Computed values

a Σ27(552) grain boundary in W, second form, with F for its roomy atom and H for its tight atom; r2SCAN (our DFT code, on a learned potential's structure, mesh ang: 32); mean segregation energy ΔE_seg per point defect -0.71 eV
a (10-14) grain boundary in Ru, second form, with its tight atom taken out; PET-MAD (a learned potential, grain ang: 16, relaxed ang: 11); mean segregation energy ΔE_seg per point defect -1.68 eV; boundary energy γ 1.899 J/m^2; excess volume Vex 0.284 Å
Σ19(331) grain boundary in Rh, second form, with O for its tight atom; r2SCAN (VASP, on a learned potential's structure, cutoff ev: 450, mesh ang: 32, semicore: True); mean segregation energy ΔE_seg per point defect -1.30 eV; boundary energy γ 0.0700 J/m^2
(11-21) grain boundary in ruthenium doped interstitially with oxygen at position 2; r2SCAN (VASP, on a learned potential's structure, cutoff ev: 450, mesh ang: 32, semicore: True); mean segregation energy ΔE_seg per point defect -0.88 eV